The band of the C-O stretch of O bonded to C and Ru (the higher in wavenumber of 2 such; one mode per cell) at the reacting site after the step Cu(acac)2 → Cu(acac)* + acac* on clean Ru(0001) (1.0 nm² cell) was studied in r²SCAN+rVV10 (remark: such values missed their lab check in r2SCAN+rVV10; the product may have lower forms), where its ν̃_harm equals 1537 cm⁻¹ and its vibrational wavenumber in the harmonic approximation with hydrogen exchanged for deuterium equals 1520 cm⁻¹.
Within rev-vdW-DF2, the band of the O-H stretch of weakly hydrogen-bonded OH bonded to Si (the higher in wavenumber of 2 such; 2 modes per cell) at the reacting site before the step O-HfCl3* + O → O-HfOCl2* + Cl (earlier: HfCl4 binds at O-H and loses Cl as HCl) on SiO₂(101) (α-cristobalite, 4.9 single silanols/nm²) (1.6 nm² cell) (remark: such values missed their lab check in r2SCAN+rVV10) is found to have an ω_harm (intensity-weighted mean) of 3644 cm⁻¹.
Within DFT-PBEsol, the band of the C-C stretch of C bonded to three C and Ru (mixed with the antisymmetric deformation of CH3 bonded to C; one mode per cell) at the reacting site after the step Ru(dmbd)(CO)3 → Ru(dmbd)(CO)2* + CO* (dmbd = 2,3-dimethylbutadiene) on bare Mo(110) (1.1 nm² cell) (remark: such values missed their lab check in r2SCAN+rVV10; the product may have lower forms) is found to have a ν̃_harm of 1376 cm⁻¹.
The band of the bend of OH bonded to two Hf (the 4th highest in wavenumber of 5 such; 2 modes per cell) at the reacting site after the step O-H* + (O)2HfCl2* → (O)3HfCl* + HCl (earlier: HfCl4 binds at O-H and loses Cl as HCl, then the grafted group loses Cl as HCl to another O-H; one surface proton had also moved) on hydroxylated monoclinic HfO₂(001) (bridging OH density 7.6 nm⁻²) (1.1 nm² cell) was studied in DFT-PBEsol (remark: such values missed their lab check in r2SCAN+rVV10; the product may have lower forms), where its ω_harm (intensity-weighted mean) equals 827 cm⁻¹.
The band of the N-H stretch of NH bonded to Hf and Si (one mode per cell) at the reacting site after the step N-H* + Hf(NMe2)4 → N-Hf(NMe2)3* + HNMe2 on amorphous Si₃N₄ slab bearing 4.3 NH₂ and 4.3 NH per square nanometer of surface (1.2 nm² cell) was studied in DFT-PBEsol (remark: such values missed their lab check in r2SCAN+rVV10; one small patch, and a learned potential made the glass; the product may have lower forms), where its ν̃_harm equals 3385 cm⁻¹.
The band of the symmetric C-H stretch of CH3 bonded to C (one mode per cell) at the reacting site after the step O-SiMe3* + ZnEt2 → O-ZnEt* + SiMe3Et (earlier: SiMe3(NMe2) binds at O-H and loses NMe2 as HNMe2) on hydroxylated α-Al₂O₃(0001) (15.3 bridging OH/nm²) (1.4 nm² cell) was studied in r²SCAN+rVV10 (remark: such values missed their lab check in r2SCAN+rVV10; the product may have lower forms), where its ν̃_harm equals 2973 cm⁻¹, its anharmonicity-corrected wavenumber (Morse model) equals 2842 cm⁻¹ and its vibrational wavenumber in the harmonic approximation with hydrogen exchanged for deuterium equals 2134 cm⁻¹.
Within HSE06 at r²SCAN's lattice, the Hᵢ–Ti_Ga complex in β-gallia (charge +1, at a 6-fold site of Ga, C1 symmetry, local vibrational mode: the highest of 2, mainly a stretch of O-H) (remark: rough, as the stretch pulls hard on its neighbours) is found to have a ν_harm of 3494 cm⁻¹.
The band of the bend of CH bonded to two C (the 3rd highest in wavenumber of 9 such; 2 modes per cell) at the reacting site after the step Si-H* + SiPh(OMe)3 → Si-SiPh(OMe)2* + MeOH on hydrogen-terminated silicon (100)-(2×1) with one hydrogen atom at each end of every dimer (1.2 nm² cell) was studied in rev-vdW-DF2 (remark: the product may have lower forms), where its ω_harm (intensity-weighted mean) equals 1161 cm⁻¹.